Calculated properties

| crystal | space group | system | functional | remark | result |
|---|---|---|---|---|---|
| monoclinic hafnia | - | aluminum–vacancy complex (Al_Hf–V_O), charge state -1, at the O site coordinated by 4 Hf at 2.14–2.25 Å | r2SCAN | such values missed their lab check | O 1s core-electron binding energy shift ΔCEBE referenced to defect-free bulk (initial-state model, mean of 2 atoms at a distance of 2.0 Å from the defect centre) -0.41 eV; O 1s core-electron binding energy shift ΔCEBE referenced to defect-free bulk (initial-state model, mean of 2 atoms at a distance of 2.2 Å from the defect centre) -0.42 eV; initial-state O 1s ΔBE referenced to the defect-free host (1 atom, distance to defect center 3.0 Å, algebraic minimum over 2 nonequivalent sites at that distance) -0.39 eV; initial-state O 1s core-level shift (CLS, binding-energy scale) from pristine bulk for one atom in the shell 3.0 Å from the defect center, higher in value of the shell's 2 site classes -0.18 eV; O 1s EB(defective) − EB(pristine) in the initial-state picture for an atom 3.1 Å from the defect centre -0.23 eV; O 1s EB(defective) − EB(pristine) in the initial-state picture for an atom 3.3 Å from the defect centre -0.83 eV |
| alpha-quartz silica | No. 154 | interstitial nitrogen (N_i), charge state -1 | r2SCAN | such values missed their lab check | O 1s EB(defective) − EB(pristine) in the initial-state picture for an atom 0.7 Å from the defect centre -1.57 eV; O 1s EB(defective) − EB(pristine) in the initial-state picture for an atom 2.6 Å from the defect centre -1.41 eV; O 1s EB(defective) − EB(pristine) in the initial-state picture for an atom 2.7 Å from the defect centre -0.77 eV; initial-state O 1s core-level shift (CLS, binding-energy scale) from the perfect lattice for one atom in the shell 2.8 Å from the defect center, ranked 3rd of the shell's 3 site classes by decreasing value -1.54 eV; oxygen 1s initial-state chemical shift in binding energy, referenced to the perfect lattice, for the atom with the 2nd highest value among 3 distinct kinds lying 2.8 Å from the centre of the defect -0.91 eV; initial-state O 1s core-level binding-energy shift relative to the perfect crystal (single atom 2.8 Å from the defect center, highest value among 3 inequivalent sites at that distance) -0.85 eV |